* monoclinic OSbSe in No. 5: r²SCAN+D3(BJ) (remark: without LO-TO splitting) highest zone-center phonon frequency 597 cm⁻¹
* rhombohedral STeTi in No. 166, 2D sheet, number of layers: 2: rVV10 cleavage energy 0.42 J/m²
* V2O3 in C2/m, (100) surface, 19.9 Å film: r2SCAN theoretical band gap 0.00 eV [experiment: bulk V2O3 (monoclinic, C2/c): optical gap = 0.66 eV (low-temperature insulating phase)]
* CaCl2-type O2Pt, (100) surface, film 11.2 angstroms in thickness: HISS (remark: doubtful: it includes the strain energy of another functional's geometry) surface energy 2.54 J/m²
* Fe6BSiGe in P-6: SevenNet-0 (machine-learned potential) elastic Debye temperature 429.5 K
* Mg5TiIr6 in Immm: PET-OMAD-S (machine-learned potential) lowest optical phonon at the zone centre (negative if imaginary) 64.48 cm⁻¹
* Ga2SeTe2 in Cm: r2SCAN lattice constant a 13.65 Å, lattice constant b 4.057 Å, lattice constant c 5.929 Å
* trigonal CsSb2TlZn2 in No. 164, (11-20) surface, film 9.0 angstroms in thickness: PET-OMat-S (machine-learned potential) surface energy 0.25 J/m²
* tetragonal AlSb in No. 136: PBEsol lattice constant a 7.499 Å, lattice constant c 4.368 Å, density 4.022 g/cm³, mean distance to the nearest neighbour 2.653 Å, shortest distance between two atoms 2.653 Å [experiment: AlSb (cubic, F-43m): density = 4.26 g/cm³ (298 K)]
* trigonal AcHgIO6 in No. 149, point defect F_{i}×, relative to the pure elements, supercell of 27 atoms: r2SCAN formation energy -0.83 eV
* trigonal Hf3S3Se7Ta2 in No. 156, point defect F_{S} (site 2 of 3), sublattice concentration 1/9: r2SCAN density of states within about 0.4 eV of the Fermi level 0.356 states/eV per atom
* rhombohedral Mo3Ta2 in No. 166, (0001) surface, film 18.5 angstroms in thickness: r²SCAN+SOC density of states within about 0.2 eV of the Fermi level 0.664 states/eV per atom
* α-NiMoO4 in C2/m, N substituting for O (site 3 of 5), 6.25% N: PBEsol+SOC net spin moment of the cell 6.992 μB, largest spin moment on one atom 1.497 μB, largest orbital moment on one atom, in size 0.144 μB
* UReB3 in P63/mmc, Zr substituting for U, 1 in 6: LDA+SOC substitution energy -0.11 eV
* tetragonal AlW4 in No. 87: OFR2 density of states within about 0.4 eV of the Fermi level 0.480 states/eV per atom
* monoclinic AlBGaN3 in No. 9: DD-r²SCANH theoretical widest gap near the Fermi level 6.055 eV, theoretical gap between filled and empty levels 6.055 eV